Simulation summary

Q: What does r2SCAN+rVV10 with independent particles and HSE06's gap, at 589 nm give for NaCuS [Cmcm]?
A: The birefringence Δn at 589 nm for a photon energy below the direct gap is 0.352 and the refractive index n at 589 nm (below the direct band gap) is 2.38.

Task: estimate the r2SCAN+rVV10 with independent particles and HSE06's gap, at 589 nm result for Na2S [P63/mmc].
Answer: birefringence Δn at 589 nm for a photon energy below the direct gap 0.009 and refractive index n at 589 nm (below the direct band gap) 2.04

Task: estimate the r2SCAN with independent particles and HSE06's gap, at 589 nm result for Cd₃(SeO₃)₂(SeO₄) [No. 4].
Answer: birefringence Δn at 589 nm for a photon energy below the direct gap 0.088 and refractive index n at 589 nm (below the direct band gap) 1.90

Task: estimate the r2SCAN with independent particles and HSE06's gap, at 589 nm result for Ba₈Ti₃SiS₁₆ [No. 8].
Answer: birefringence Δn at 589 nm for a photon energy below the direct gap 0.012 and refractive index n at 589 nm (below the direct band gap) 2.33

Q: What does r2SCAN with independent particles and HSE06's gap, at 589 nm give for Cs₂Sr(N₃)₄ [No. 63]?
A: The birefringence Δn at 589 nm for a photon energy below the direct gap is 0.434 and the refractive index n at 589 nm (below the direct band gap) is 1.83.

Q: What does r2SCAN with independent particles and HSE06's gap, at 589 nm give for chalcopyrite CaGeN₂?
A: The birefringence Δn at 589 nm for a photon energy below the direct gap is 0.080 and the refractive index n at 589 nm (below the direct band gap) is 2.28.

Task: estimate the r2SCAN with independent particles and HSE06's gap, at 589 nm result for CaAs₂O₆ [No. 162].
Answer: birefringence Δn at 589 nm for a photon energy below the direct gap 0.057 and refractive index n at 589 nm (below the direct band gap) 1.83

Task: estimate the r2SCAN with independent particles and HSE06's gap, at 589 nm result for CuWO₂(AsO₄) [No. 62].
Answer: birefringence Δn at 589 nm for a photon energy below the direct gap 0.468 and refractive index n at 589 nm (below the direct band gap) 2.25

Task: estimate the r2SCAN with independent particles and HSE06's gap, at 589 nm result for Ca₂ZnWN₄ [No. 82].
Answer: birefringence Δn at 589 nm for a photon energy below the direct gap 0.001 and refractive index n at 589 nm (below the direct band gap) 2.43

Q: What does r2SCAN+rVV10 with independent particles and HSE06's gap, at 589 nm give for CaSnSiS₄ [No. 62]?
A: The birefringence Δn at 589 nm for a photon energy below the direct gap is 0.212 and the refractive index n at 589 nm (below the direct band gap) is 2.62.

Task: estimate the r2SCAN with independent particles and HSE06's gap, at 589 nm result for K₄CaZnTe₄ [No. 23].
Answer: birefringence Δn at 589 nm for a photon energy below the direct gap 0.081 and refractive index n at 589 nm (below the direct band gap) 2.25

Task: estimate the r2SCAN with independent particles and HSE06's gap, at 589 nm result for γ-tin difluoride.
Answer: birefringence Δn at 589 nm for a photon energy below the direct gap 0.035 and refractive index n at 589 nm (below the direct band gap) 1.86

Q: What does r2SCAN with independent particles and HSE06's gap, at 589 nm give for Sr2P2Se6 [P21/c]?
A: The birefringence Δn at 589 nm for a photon energy below the direct gap is 0.093 and the refractive index n at 589 nm (below the direct band gap) is 2.55.

Task: estimate the r2SCAN+rVV10 with independent particles and HSE06's gap, at 589 nm result for Zn₂SbBF₄ [No. 19].
Answer: birefringence Δn at 589 nm for a photon energy below the direct gap 0.167 and refractive index n at 589 nm (below the direct band gap) 2.17

Q: What does r2SCAN+rVV10 with independent particles and HSE06's gap, at 589 nm give for SeBr₂Cl₂ [No. 121]?
A: The birefringence Δn at 589 nm for a photon energy below the direct gap is 0.206 and the refractive index n at 589 nm (below the direct band gap) is 2.50.

Q: What does r2SCAN with independent particles and HSE06's gap, at 589 nm give for BaHfN₂ [No. 129]?
A: The birefringence Δn at 589 nm for a photon energy below the direct gap is 0.066 and the refractive index n at 589 nm (below the direct band gap) is 2.69.